{"formula": "wurtzite BeO", "sg": "P63mc", "case": "Er_Be", "xc": "r²SCAN with HSE06 band edges", "remark": "the carriers may be the host's own; this method missed its lab check on levels", "zero-phonon line for hole capture in charge state 0 [eV]": 8.03, "reorganization energy for hole capture by the q = 0 defect [eV]": 1.24, "average vibrational quantum for hole capture by a center of charge 0 [meV]": 101, "lower bound on the Huang–Rhys factor S for hole capture in charge state 0": 12.2, "classical barrier ΔE_b for non-radiative hole capture in the 0 charge state [eV]": 9.33, "PL FWHM (300 K, hole capture, initial charge 0) [eV]": 0.85}
{"formula": "2H-MoSe2 (P63/mmc) with O on 6.25% of the Se sites (2.0×10²¹ cm⁻³)", "case": "bulk layered crystal, periodic array of neutral dopants, at the undoped r2SCAN+rVV10 lattice, no spin-orbit coupling", "xc": "HSE06 on r²SCAN+rVV10 geometries", "remark": "not checked against measurements; other states lie between the host-like edges", "energy separation of filled and empty bands in the doped crystal at the calculated k-points [eV]": 1.002}
{"formula": "Si3H8 adsorbed on Si-terminated NbSi2(10-12) precovered with 9.1 Cl per nm²", "case": "1.53 nm² cell", "xc": "rev-vdW-DF2", "remark": "the layer has a lower arrangement that the search missed; the search may have missed a lower arrangement of the layer; may include a further rebuilding of the surface; a rough estimate, and no saddle", "energy required to push the molecule through the adsorbed layer, relative to the gas [eV]": 1.25}
{"formula": "HF-induced Si–C bond rupture in Si(OH)3-CH2SiH3 (a molecular model of SiC or SiCO) in aqueous media", "case": "3 further explicit waters, etchant at 1 mol/L, a second alternative to the lowest path found, direct path with no adduct", "xc": "ωB97M-V/SMD//B3LYP-D4", "remark": "this method missed its lab check", "activation free energy at 25 °C (largest rise from the reactants or any earlier minimum) [kJ/mol]": 165.9}
{"formula": "gas-phase dissociation CrCp(CO)2(NO)⁻ → Cr(CO)2(NO)⁻ + Cp", "xc": "ωB97M-V//ωB97X-D3(BJ)", "remark": "not checked against measurements; the double hybrid and the other functionals disagree; spin-contaminated", "reaction energy for dissociation at 0 K [eV]": 3.57}
{"formula": "α-cristobalite SiO2(101) with 4.9 single silanols per nm²", "case": "band of the Si-O stretch of OH bonded to Si (mixed with the bend of OH bonded to Si; motion of the slab's own bonds; the 3rd highest in wavenumber of 3 such; one mode per cell) at the reacting site after the step O-HfBr3* + H → O-HfBr2* + HBr (earlier: HfBr4 binds at O-H and loses Br as HBr), 1.6 nm² cell", "xc": "rev-vdW-DF2", "remark": "not checked against measurements; the product may have lower forms; less sure, as it couples to atoms that were held", "per-cell infrared absorption intensity for light polarized normal to the surface [km/mol]": 24}
{"formula": "rearranged form of bare monoclinic HfO2(001), then modified (O replaced by 2 Cl: 2.8 per nm²)", "case": "recoil ejection of Hf from the surface, kick along the outward normal to the Hf atom, which has 4 Hf-O and 2 Hf-Cl bonds to the surface and lies 3.39 Å below the highest atom, 1.06 nm² cell at 0 K, one trajectory after a recoil of 15.22 eV, the departing fragment being the kicked atoms with any ligands that hung on them, less any that have broken away", "xc": "r²SCAN molecular dynamics", "remark": "may be off, as the trajectory didn't conserve energy well", "force opposing the fragment's departure at 192.31 fs [eV/Å]": 1.37, "force opposing the fragment's departure at 291.3 fs [eV/Å]": -4.42, "force opposing the fragment's departure at 354.3 fs [eV/Å]": -1.49, "force opposing the fragment's departure at 405.3 fs [eV/Å]": 3.97, "force opposing the fragment's departure at 483.82 fs [eV/Å]": 0.66, "force opposing the fragment's departure at 549.82 fs [eV/Å]": -0.08}
{"formula": "gaseous W(CO)4(N2)", "case": "name: tetracarbonyl(dinitrogen)tungsten", "xc": "G0W0@ωB97X-D3(BJ)//ωB97X-D3(BJ)", "remark": "not checked against measurements", "ionisation energy of occupied level 13, counted from the highest, degenerate levels grouped [eV]": 19.0, "ionisation energy of occupied level 14, counted from the highest, degenerate levels grouped [eV]": 20.4, "ionisation energy of occupied level 15, counted from the highest, degenerate levels grouped [eV]": 33.8, "ionisation energy of occupied level 16, counted from the highest, degenerate levels grouped [eV]": 34.6, "ionisation energy of occupied level 17, counted from the highest, degenerate levels grouped [eV]": 35.1}
{"formula": "substrate-free ZrO2 film 6 cation layers thick, cut parallel to the (010) plane of the monoclinic P21/c crystal", "case": "double-sided H2O adsorption, 2 per side per 27 Å² cell", "xc": "one-shot HSE06 on r²SCAN+rVV10 orbitals and geometries", "remark": "this method missed its lab check; sensitive to the arrangement of H; the k-mesh can miss a band edge", "ionisation potential from the bulk valence band maximum averaged over the two faces [eV]": 6.80}
{"formula": "gaseous GaMe(OEt)", "case": "name: ethoxo(methyl)gallium", "xc": "G0W0@ωB97X-D3(BJ)//ωB97X-D3(BJ)", "remark": "not checked against measurements", "ionisation energy of occupied level 13, counted from the highest, degenerate levels grouped [eV]": 22.1, "ionisation energy of occupied level 14, counted from the highest, degenerate levels grouped [eV]": 23.6, "ionisation energy of occupied level 15, counted from the highest, degenerate levels grouped [eV]": 26.0, "ionisation energy of occupied level 16, counted from the highest, degenerate levels grouped [eV]": 29.9}
{"formula": "V_O defect in the vicinity of the interface between Al2O3 and the As-terminated (001) surface of GaAs", "case": "interface 1 (upper GaAs(001), As-terminated, against Al2O3) + 2.5 Å into a-Al2O3, site with 3 bonded Al", "xc": "HSE06", "remark": "one site in one model; one charge is only metastable; a lower structure may be missing; this method missed its lab check; includes rebonding", "ε_vert(+2→+1) − E_VBM(GaAs) [eV]": 1.17, "E_relax after vertical transition (+2 → +1) [eV]": 1.48, "1D configuration coordinate offset ΔQ, charge states +2/+1 [amu^½ Å]": 6.8}
{"formula": "Si–N bond-breaking reaction with two HF in aqueous etching of SiCN, modeled by the Si(CH2SiH3)(OH)2-NHSiH3 cluster", "case": "microsolvated by 3 additional H2O, c(preassociated etchant) = 1 mol/L, associative path", "xc": "ωB97M-V/SMD//B3LYP-D4", "remark": "this method missed its lab check; the change with temperature is unreliable; ωB97M-V's Si-N barriers are far below those from measured etch rates", "activation free energy at 80 °C (largest rise from the reactants or any earlier minimum) [kJ/mol]": 51.3, "log10 of the per-bond transition state theory rate in s⁻¹ at 80 °C with 1 M preformed etchant complex": 5.3}
{"formula": "otherwise bare InAs(110)", "case": "reaction H2(g) + Cl* → H* + HCl(g) (exchange with a surface group; the molecule's H atom bonds to the surface group's Cl atom, and the rest of the molecule stays on the surface) at a surface In atom, neighbouring As site occupied by H, cell area 1.57 nm²", "xc": "transition-state theory on RPBE//r²SCAN+rVV10", "remark": "not checked against measurements; a lower path may exist", "log10 of the reaction rate per free site in s⁻¹ from the gas at 1 Torr and 400 °C": -9.1, "log10 of the reaction rate per free site in s⁻¹ from the gas at 1 Torr and 550 °C": -6.7, "log10 of the reaction rate per free site in s⁻¹ from the gas at 1 Torr and 700 °C": -5.1}
{"formula": "cation-codoped polar orthorhombic Hf0.5Zr0.5O2 containing Y (6.25% of cation sites) and W (3.12% of cation sites)", "case": "stress-free, single Zr15Hf14Y2WO64 special quasirandom structure, collective polarization reversal through the nonpolar tetragonal intermediate", "xc": "HSE06 on r²SCAN+rVV10 geometries", "remark": "not checked against measurements", "energy barrier for polarization reversal [meV per formula unit]": 41.4}
{"formula": "amorphous Al2O3 on amorphous InGa3Zn2O8", "case": "O atom (bonded to 1 O at 1.46 Å and 2 Al at 1.87 to 1.90 Å; bonded to the added O; 3.4 Å into the amorphous Al2O3 from the interface) at interstitial O (charge 0; 2.9 Å into the amorphous Al2O3 from the interface) in a stack", "xc": "HSE06 ΔSCF", "remark": "atoms' shifts narrowly missed their lab check; one small model of the interface; includes a wider rearrangement of the stack", "O 1s binding energy shift relative to the average inside the defect-free amorphous Al2O3 [eV]": 2.16}
{"formula": "Zr dopant on the Zn sublattice at the (21-30)-plane 180° domain wall in wurtzite ZnO", "case": "IDB* domain wall, kink-to-kink distance 2½ cells, step carried by the kinks already present, charge state q = +2, planar defect density of 1 per 89 Å² of wall", "xc": "r²SCAN on r²SCAN+rVV10 geometries", "remark": "not checked against measurements; uncorrected for its images' field, which can attract the wall", "energy barrier for the domain wall to step through the defect in the easier direction [eV]": 0.087, "E_a for the wall step through the defect, harder direction [eV]": 0.089, "overall energy barrier for the domain wall to pass the defect, easier direction [eV]": 0.743, "overall energy barrier for the domain wall to pass the defect, harder direction [eV]": 0.744}